Simulation summary

| compound | space group | theory | total magnetic moment per atom [μB/atom] |
|---|---|---|---|
| tetragonal HfN₄VZr₂ | P4mm | LAK | 0.3 |